Simulation summary

When MgAgO2 (Cmmm) is calculated with MACE-MPA-0 (machine-learned potential), the heat of formation is -1.40 eV per atom.

When CrRu<sub>2</sub>Pb (#166) is calculated with DFT (PBEsol), the heat of formation is 0.36 eV per atom.

We ran SevenNet-l3i5 (machine-learned potential) on KAg<sub>2</sub>PO<sub>4</sub> (#121) and found that its V/N is 15.1 Å³ per atom.

We ran LAK on reidite (ZrSiO4) (I41/a) (at 10 GPa) and found that its calculated minimum direct energy gap is 4.950 eV.

We ran PET-MAD-S 1.6 (machine-learned potential) on BeHg<sub>3</sub>Te<sub>4</sub> (#115) and found that its bulk modulus is 43 GPa.

We ran LDA (VWN) on Sn<sub>2</sub>O (#164) and found that its electronic density of states near the Fermi level (within about 0.2 eV) is 0.440 states/eV per atom and its avg. Fermi velocity v<sub>F</sub> is 8.958 10⁵ m/s.

When BaCuAlSi<sub>2</sub> (#119) (+1.6% uniaxial strain parallel to [001]) is calculated with DFT (PBEsol) (remark: without LO-TO splitting), the highest phonon wavenumber at q = 0 (without LO–TO splitting) is 353 cm-1.

When W<sub>2</sub>SiGe (#47) (at the lattice parameters of Ti<sub>2</sub>SiGe) is calculated with vdW-DF-cx, the electronic density of states near the Fermi level (within about 0.2 eV) is 0.788 states/eV per atom and the avg. Fermi velocity v<sub>F</sub> is 5.148 10⁵ m/s.